HISS gives a Si dangling bond (backed by two Ge and one O) with added Br near the interface of HfO2/SiO2 on Si0.75Ge0.25(001) strained to Si (depth 0.4 Å in Si0.75Ge0.25, interface 4 = lower (001) Si0.75Ge0.25 face meeting SiO2) (remark: one site in one model; the site was built around H, so may be tight; a lower structure may be missing; not checked against measurements) a final-minus-initial energy of the passivation reaction, exchanging atoms with molecular Br2, at E_F = E_v + E_g/2 of Si0.75Ge0.25 of -2.68 eV and a passivation reaction energy (negative if exothermic) from HBr, releasing 1/2 H2 (Fermi level at mid-gap of Si0.75Ge0.25) of -2.11 eV.